Simulation summary

* Pd_6/θ-TaN(0001):NH (1 ML, on the next N sites), best structure from the search, no reaction with the substrate: r²SCAN+rVV10 (remark: this method missed its lab check; a larger cell may hold a lower, longer shape; the program warned about an electronic state; the slab's magnetism may be an artefact; this method wrongly makes the bulk metal magnetic; an idealized termination) energy per atom above the bulk-metal reference 1.87 eV
* (110)-oriented germanium with hydrogen surface termination outside the reaction site, band of the twist of SiH2 bonded to Ge and Si (mixed with the rock of SiH3 bonded to Si; one mode per cell) at the reacting site after the step Si2H6(g) → Si2H5* + H* (at two bonded surface atoms (bare Ge and bare Ge)), simulation cell of 1.4 nm²: r²SCAN+rVV10 (remark: not checked against measurements; the product may have lower forms) infrared intensity per cell for polarization perpendicular to the surface 0.9 km/mol
* one Cd atom on free-standing monolayer 1H-MoTe2 with one Te vacancy in the upper face: RPBE on r²SCAN+rVV10 geometries (remark: the same calculation in r2SCAN+rVV10 missed its lab check) depth of the deepest binding site below the free-atom energy (positive if bound) 0.23 eV, transition-state energy for penetration relative to the free atom 2.93 eV, lowest-energy-site energy with respect to an adatom on the pristine monolayer -0.37 eV, energy of the penetration transition state referenced to the adatom on the pristine sheet 2.79 eV
* wurtzite GaN [P63mc], Li on Ga's site next to interstitial Li, charge +1, spin 1, about Cs symmetry, nucleus: Ga with 4 N at 1.93 to 1.94 Å, 1.94 Å from the atom with the most spin: r²SCAN on HSE06 geometries (remark: the isotropic part lacks core polarization; in a test radical the isotropic part was over 25% off the all-electron value) isotropic hyperfine parameter a(⁶⁹Ga) -45.4 MHz, ⁶⁹Ga anisotropic hyperfine parameter b (A∥ = a + 2b) 0.89 MHz
* a-GaZnO (Ga:Zn = 5:1), O atom (of a hydroxyl; neighbours Ga at 1.90 Å (which has 4 O), Ga at 2.04 Å (5 O); H at 0.982 Å; 0.98 Å from the defect) at interstitial H (charge +1; as a hydroxyl; nearest metals Ga at 2.3 Å, Ga at 2.4 Å, Ga at 2.6 Å, Zn at 2.6 Å and Ga at 3.1 Å), 1 eV broadening, energies calibrated against the measured ZnO peak: r²SCAN with a full core hole (remark: not checked against measurements; a learned potential made the glass) O K-edge XAS peak cross-section (1st of 2 peaks) 1.73 Mb, maximum cross-section σ_max of O K-edge absorption peak 2 of 2 0.47 Mb
* 4H-silicon carbide, S(C)-Vac(C), hk configuration on C sites, total magnetic moment 0 μ_B for q = +2 and 1 μ_B for q = +1: hybrid DFT (HSE06) (remark: such values missed their lab check) emission linewidth at 0 K for electron capture by the +2 charge state 0.36 eV, emission linewidth at 0 K for hole capture by the +1 charge state 0.36 eV
* Ru(CH2CHCHCH2)(PhEt) adsorbed on Ru(0001) precovered with 3.8 NH per nm², 1.59 nm² cell, PhEt: ethylbenzene: r²SCAN+rVV10//rev-vdW-DF2 (remark: the same calculation in rev-vdW-DF2 missed its lab check on clean surfaces; a bond is so stretched that an adsorbate may be little more than its pieces) chemisorption or physisorption energy (negative if bound) -2.78 eV, change in E_ads with respect to the pristine surface (positive = less strongly bound) 1.23 eV
* Si(111) (top Si atoms each bonded to one OH) after replacing 7.8 OH/nm² with F, reaction OH(surface) + HF(g) → F(surface) + H2O(g), cell area 1.15 nm²: RPBE//r²SCAN+rVV10 (remark: r2SCAN+rVV10 missed its lab check on metals) ΔE_r averaged over coverage from 0 to this value -0.35 eV, incremental reaction energy, averaged from 5.2 per nm² up to this coverage -0.32 eV
* zirconium trialuminide (Al3Zr) [I4/mmm, tetragonal], unsupported 0.42-nm-thick nanosheet with (110) faces, made, D0_23, 3-layer slab, both surfaces Al-terminated, T = 300 K, transport along [1-1-1]: PBEsol + non-self-consistent spin-orbit coupling on rescaled r²SCAN geometries (remark: not checked against measurements; partly reconstructed from the ideal cut; very sensitive to the Fermi level) ballistic conductance per unit width for a Fermi level shift of -0.2 eV 2.62 G₀/nm, ballistic conductance per unit width for a Fermi level shift of -0.1 eV 2.27 G₀/nm, ballistic conductance per unit width for a Fermi level shift of +0.1 eV 1.69 G₀/nm, ballistic conductance per unit width for a Fermi level shift of +0.2 eV 1.64 G₀/nm
* T-phase (P42/nmc) ZrO2 (110) film with 6 layers of metal ions and vacuum on both sides, Miller indices referred to a 3.6 × 3.6 × 5.2 Å cell, 2 HF adsorbed per 26 Å² surface cell on each side: HSE06 on r²SCAN+rVV10 geometries (remark: not checked against measurements; it may have no barrier to the lower form; only metastable) specific surface energy (mean of both faces, relative to the crystal and free HF at 0 K) -0.9 J/m², ΔE vs. bulk m-phase (P21/c) and free HF at 0 K -158.4 meV per cation
* amorphous Ga-Zn oxide (Ga:Zn = 1:2), O atom (bonded to 1 Ga and 2 Zn; 3.56 Å from the defect) at interstitial H (charge -1; as a hydroxyl; nearest metals Ga at 2.4 Å, Zn at 2.4 Å, Zn at 2.5 Å, Zn at 2.6 Å and Zn at 2.7 Å): HSE06 on r²SCAN geometries (remark: such values missed their lab check; a learned potential made the glass; metals trap two of the electrons, and in HSE06 such forms are almost never as stable as charge +1) ¹⁷O quadrupolar coupling constant C_Q 5.67 MHz
* sapphire (alumina), C(O)-Mg(Al), charge 0, spin 1/2, about C1 symmetry, nucleus: Al with 6 O at 1.83 to 1.98 Å, 2.88 Å from the atom with the most spin: r²SCAN on HSE06 geometries (remark: the sign means little, as η is near 1) ²⁷Al quadrupolar coupling constant 3.55 MHz
* interstitial H in amorphous In-Ga oxide (In:Ga = 1:1), Fermi level at the conduction band minimum, against ½H2: HSE06 (relaxed in HSE06) (remark: a learned potential made the glass; the activation energy is too high, to judge by measurements) standard deviation over samples of the lowest formation energy plus long-range migration barrier, charge +1 0.13 eV
* gas-phase dissociation Cr(CO)4(SMe2) → Cr(CO)4 + Me2S: ωB97M-V//ωB97X-D3(BJ) (remark: not checked against measurements) bond cleavage energy at 0 K 1.40 eV
* cubic diamond (carbon), Ag(C), M_tot = 2 μ_B at q = -1, M_tot = 1 μ_B at q = -2: DD-r²SCAN (remark: the spin is unsure; such values missed their lab check) vertical transition energy for radiative electron capture, initial charge state -1 0.89 eV, vertical defect-to-conduction-band transition energy, initial charge -2 1.13 eV, vertical photoluminescence energy for hole capture at charge -2 4.46 eV, vertical hole photoionization energy of the defect in charge state -1 4.70 eV
* niobium (Nb) [Im-3m, cubic], mode I cleavage on (111): DFT (r2SCAN) (remark: this method missed its lab check; r2SCAN probably overstates the clean faces' magnetism; leaves out plastic flow and lattice trapping) mode I critical stress intensity factor from the Griffith criterion, minimized over crack-front directions 0.60 MPa m^0.5, ideally brittle (Griffith) mode I toughness, maximised over crack front orientation 0.62 MPa m^0.5